Calculated properties

TaW$_5$ (space group Cmmm, no. 65), -2.4% uniaxial strain along [001]
functional: EAM (force field)
mean atomic volume: 16 Å³ per atom

Hf$_3$VN$_4$ (space group Pmmm, no. 47)
functional: DFT (PBEsol)
mean atomic volume: 11 Å³ per atom

Au$_3$TaTe$_4$ (space group P$\bar{4}$3m, no. 215)
functional: PET-OMat-S (machine-learned potential)
Hill shear modulus: 12.29 GPa
isotropic Young's modulus in the Voigt–Reuss–Hill (VRH) scheme: 30.87 GPa
C$_{11}$: 36.23 GPa
C$_{12}$: 13.54 GPa
C$_{44}$: 12.96 GPa
isotropic Poisson ratio (VRH): 0.256

ordered AgCl$_{0.75}$Br$_{0.25}$ (space group I$\bar{4}$2m, no. 121)
functional: DFT (PBEsol)
incompressibility: 38 GPa

ordered Cs$_{0.5}$Rb$_{0.5}$CdP (space group P$\bar{3}$m1, no. 164)
functional: PET-OMat-S (machine-learned potential)
Hill shear modulus: 16.89 GPa
isotropic Young's modulus in the Voigt–Reuss–Hill (VRH) scheme: 41.80 GPa
C$_{11}$: 70.75 GPa
C$_{12}$: 23.75 GPa
C$_{13}$: 9.22 GPa
C$_{33}$: 33.89 GPa

Hf$_2$MoSi$_6$ (space group C222, no. 21)
functional: SevenNet-0 (machine-learned potential)
min. optical phonon freq. at Γ (imag. as negative): 72.83 cm^-1

CdMg$_2$S$_2$Se (space group R3m, no. 160), at 4 GPa
functional: PET-OMat-S+D3(BJ) (machine-learned potential)
remark: without LO-TO splitting
highest Γ-point phonon frequency: 373 cm^-1

stannite Cu2HgSiTe4 (space group I-42m), +0.8% uniaxial strain along [100]
functional: DFT (PBEsol)
mean atomic volume: 27 Å³ per atom